Simulation summary

r²SCAN predicts that Sr2Pt6BSb in R-3m has an imaginary dielectric function ε_2 (interband only) at 3 eV of 8.0 and an imaginary dielectric function ε_2 (interband only) at 5 eV of 5.1.

r²SCAN+rVV10 gives Y3InO in Ama2 an imaginary dielectric function ε_2 (interband only) at 0.5 eV of 53, an imaginary dielectric function ε_2 (interband only) at 0.75 eV of 38, an imaginary dielectric function ε_2 (interband only) at 1 eV of 24, an imaginary dielectric function ε_2 (interband only) at 1.25 eV of 26, an imaginary dielectric function ε_2 (interband only) at 1.5 eV of 21 and an imaginary dielectric function ε_2 (interband only) at 2 eV of 14.

r²SCAN predicts that Co2 Pd1 in No. 227 has an imaginary dielectric function ε_2 (interband only) at 3 eV of 18 and an imaginary dielectric function ε_2 (interband only) at 5 eV of 5.4.

r²SCAN gives Pt1 Ru3 Si4 Y2 in No. 115 an imaginary dielectric function ε_2 (interband only) at 3 eV of 9.2 and an imaginary dielectric function ε_2 (interband only) at 5 eV of 8.5.

r²SCAN gives CrNi5 in Cmmm an imaginary dielectric function ε_2 (interband only) at 3 eV of 16 and an imaginary dielectric function ε_2 (interband only) at 5 eV of 5.7.

r²SCAN gives Ni1 Pd1 Te3 in No. 36 an imaginary dielectric function ε_2 (interband only) at 0.5 eV of 108, an imaginary dielectric function ε_2 (interband only) at 0.75 eV of 73, an imaginary dielectric function ε_2 (interband only) at 1 eV of 40, an imaginary dielectric function ε_2 (interband only) at 1.25 eV of 27, an imaginary dielectric function ε_2 (interband only) at 1.5 eV of 24 and an imaginary dielectric function ε_2 (interband only) at 2 eV of 18.

r²SCAN gives MnPt2 in Cmcm an imaginary dielectric function ε_2 (interband only) at 0.5 eV of 83, an imaginary dielectric function ε_2 (interband only) at 0.75 eV of 51, an imaginary dielectric function ε_2 (interband only) at 1 eV of 42, an imaginary dielectric function ε_2 (interband only) at 1.25 eV of 35, an imaginary dielectric function ε_2 (interband only) at 1.5 eV of 32 and an imaginary dielectric function ε_2 (interband only) at 2 eV of 31.

r²SCAN predicts that Cu1 Y6 Zn5 in No. 71 has an imaginary dielectric function ε_2 (interband only) at 0.5 eV of 25, an imaginary dielectric function ε_2 (interband only) at 0.75 eV of 15, an imaginary dielectric function ε_2 (interband only) at 1 eV of 15, an imaginary dielectric function ε_2 (interband only) at 1.25 eV of 16, an imaginary dielectric function ε_2 (interband only) at 1.5 eV of 17 and an imaginary dielectric function ε_2 (interband only) at 2 eV of 16.

r²SCAN gives Ag1 Sc2 in No. 139 an imaginary dielectric function ε_2 (interband only) at 3 eV of 7.6 and an imaginary dielectric function ε_2 (interband only) at 5 eV of 3.9.

r²SCAN predicts that La2CoN3 in Immm has an imaginary dielectric function ε_2 (interband only) at 3 eV of 6.6 and an imaginary dielectric function ε_2 (interband only) at 5 eV of 9.3.

r²SCAN predicts that Al3 Co2 Cu1 Zr3 in No. 189 has an imaginary dielectric function ε_2 (interband only) at 3 eV of 16 and an imaginary dielectric function ε_2 (interband only) at 5 eV of 9.8.

r²SCAN gives Sc1 Se2 Y1 in No. 160 an imaginary dielectric function ε_2 (interband only) at 0.5 eV of 52, an imaginary dielectric function ε_2 (interband only) at 0.75 eV of 53, an imaginary dielectric function ε_2 (interband only) at 1 eV of 33, an imaginary dielectric function ε_2 (interband only) at 1.25 eV of 31, an imaginary dielectric function ε_2 (interband only) at 1.5 eV of 21 and an imaginary dielectric function ε_2 (interband only) at 2 eV of 6.1.

r²SCAN gives Ba2CuZn7 in P-4m2 an imaginary dielectric function ε_2 (interband only) at 0.5 eV of 59, an imaginary dielectric function ε_2 (interband only) at 0.75 eV of 46, an imaginary dielectric function ε_2 (interband only) at 1 eV of 40, an imaginary dielectric function ε_2 (interband only) at 1.25 eV of 33, an imaginary dielectric function ε_2 (interband only) at 1.5 eV of 26 and an imaginary dielectric function ε_2 (interband only) at 2 eV of 15.

r²SCAN gives Cu3 Sb2 in No. 72 an imaginary dielectric function ε_2 (interband only) at 0.5 eV of 95, an imaginary dielectric function ε_2 (interband only) at 0.75 eV of 44, an imaginary dielectric function ε_2 (interband only) at 1 eV of 27, an imaginary dielectric function ε_2 (interband only) at 1.25 eV of 23, an imaginary dielectric function ε_2 (interband only) at 1.5 eV of 18 and an imaginary dielectric function ε_2 (interband only) at 2 eV of 14.

r²SCAN predicts that In4 Sr5 Zn1 in No. 123 has an imaginary dielectric function ε_2 (interband only) at 0.5 eV of 46, an imaginary dielectric function ε_2 (interband only) at 0.75 eV of 19, an imaginary dielectric function ε_2 (interband only) at 1 eV of 15, an imaginary dielectric function ε_2 (interband only) at 1.25 eV of 16, an imaginary dielectric function ε_2 (interband only) at 1.5 eV of 15 and an imaginary dielectric function ε_2 (interband only) at 2 eV of 11.

r²SCAN gives Al20 Ce1 Cr2 in No. 227 an imaginary dielectric function ε_2 (interband only) at 3 eV of 19 and an imaginary dielectric function ε_2 (interband only) at 5 eV of 7.8.

r²SCAN gives Al1 Ru4 Zr3 in No. 47 an imaginary dielectric function ε_2 (interband only) at 3 eV of 22 and an imaginary dielectric function ε_2 (interband only) at 5 eV of 14.

r²SCAN gives La1 Os1 Si3 in No. 107 an imaginary dielectric function ε_2 (interband only) at 0.5 eV of 9.8, an imaginary dielectric function ε_2 (interband only) at 0.75 eV of 17, an imaginary dielectric function ε_2 (interband only) at 1 eV of 37, an imaginary dielectric function ε_2 (interband only) at 1.25 eV of 25, an imaginary dielectric function ε_2 (interband only) at 1.5 eV of 24 and an imaginary dielectric function ε_2 (interband only) at 2 eV of 26.

r²SCAN predicts that Ag6 In1 Mg2 in No. 136 has an imaginary dielectric function ε_2 (interband only) at 0.5 eV of 99, an imaginary dielectric function ε_2 (interband only) at 0.75 eV of 46, an imaginary dielectric function ε_2 (interband only) at 1 eV of 25, an imaginary dielectric function ε_2 (interband only) at 1.25 eV of 13, an imaginary dielectric function ε_2 (interband only) at 1.5 eV of 8.5 and an imaginary dielectric function ε_2 (interband only) at 2 eV of 11.

r²SCAN predicts that MgRuGe4 in I4/mcm has an imaginary dielectric function ε_2 (interband only) at 3 eV of 20 and an imaginary dielectric function ε_2 (interband only) at 5 eV of 15.

r²SCAN gives Al1 Ba2 Ga3 Zn4 in No. 115 an imaginary dielectric function ε_2 (interband only) at 0.5 eV of 33, an imaginary dielectric function ε_2 (interband only) at 0.75 eV of 22, an imaginary dielectric function ε_2 (interband only) at 1 eV of 22, an imaginary dielectric function ε_2 (interband only) at 1.25 eV of 21, an imaginary dielectric function ε_2 (interband only) at 1.5 eV of 20 and an imaginary dielectric function ε_2 (interband only) at 2 eV of 18.

r²SCAN gives Mg5Au3 in I4/mcm an imaginary dielectric function ε_2 (interband only) at 0.5 eV of 172, an imaginary dielectric function ε_2 (interband only) at 0.75 eV of 96, an imaginary dielectric function ε_2 (interband only) at 1 eV of 62, an imaginary dielectric function ε_2 (interband only) at 1.25 eV of 40, an imaginary dielectric function ε_2 (interband only) at 1.5 eV of 23 and an imaginary dielectric function ε_2 (interband only) at 2 eV of 12.

r²SCAN gives RhPd4Pt5 in P4/mmm an imaginary dielectric function ε_2 (interband only) at 3 eV of 12 and an imaginary dielectric function ε_2 (interband only) at 5 eV of 4.3.

r²SCAN gives In1 La1 Rh1 in No. 189 an imaginary dielectric function ε_2 (interband only) at 3 eV of 12 and an imaginary dielectric function ε_2 (interband only) at 5 eV of 8.1.

r²SCAN+rVV10 predicts that SrZrSb2 in R-3m has an imaginary dielectric function ε_2 (interband only) at 0.5 eV of 1.6, an imaginary dielectric function ε_2 (interband only) at 0.75 eV of 14, an imaginary dielectric function ε_2 (interband only) at 1 eV of 23, an imaginary dielectric function ε_2 (interband only) at 1.25 eV of 20, an imaginary dielectric function ε_2 (interband only) at 1.5 eV of 17 and an imaginary dielectric function ε_2 (interband only) at 2 eV of 6.8.

r²SCAN predicts that C2 K1 O6 Pb1 in No. 15 has an imaginary dielectric function ε_2 (interband only) at 0.5 eV of 0.00, an imaginary dielectric function ε_2 (interband only) at 0.75 eV of 0.00, an imaginary dielectric function ε_2 (interband only) at 1 eV of 1.6, an imaginary dielectric function ε_2 (interband only) at 1.25 eV of 4.1, an imaginary dielectric function ε_2 (interband only) at 1.5 eV of 0.75 and an imaginary dielectric function ε_2 (interband only) at 2 eV of 0.19.

r²SCAN gives Hf2 Pd1 Sb1 in No. 11 an imaginary dielectric function ε_2 (interband only) at 3 eV of 13 and an imaginary dielectric function ε_2 (interband only) at 5 eV of 11.

r²SCAN gives ScIrSi in P-62m an imaginary dielectric function ε_2 (interband only) at 3 eV of 14 and an imaginary dielectric function ε_2 (interband only) at 5 eV of 9.5.

r²SCAN predicts that Mg1 Rh1 Ti1 in No. 129 has an imaginary dielectric function ε_2 (interband only) at 3 eV of 14 and an imaginary dielectric function ε_2 (interband only) at 5 eV of 8.4.

r²SCAN predicts that Mn3 Ni4 Zn1 in No. 166 has an imaginary dielectric function ε_2 (interband only) at 0.5 eV of 11, an imaginary dielectric function ε_2 (interband only) at 0.75 eV of 14, an imaginary dielectric function ε_2 (interband only) at 1 eV of 17, an imaginary dielectric function ε_2 (interband only) at 1.25 eV of 17, an imaginary dielectric function ε_2 (interband only) at 1.5 eV of 17 and an imaginary dielectric function ε_2 (interband only) at 2 eV of 13.

r²SCAN gives Ca1 In3 Pt2 in No. 224 an imaginary dielectric function ε_2 (interband only) at 3 eV of 9.4 and an imaginary dielectric function ε_2 (interband only) at 5 eV of 4.3.

r²SCAN+rVV10 predicts that Ca1 Rh1 Y1 in No. 107 has an imaginary dielectric function ε_2 (interband only) at 0.5 eV of 48, an imaginary dielectric function ε_2 (interband only) at 0.75 eV of 51, an imaginary dielectric function ε_2 (interband only) at 1 eV of 31, an imaginary dielectric function ε_2 (interband only) at 1.25 eV of 19, an imaginary dielectric function ε_2 (interband only) at 1.5 eV of 16 and an imaginary dielectric function ε_2 (interband only) at 2 eV of 11.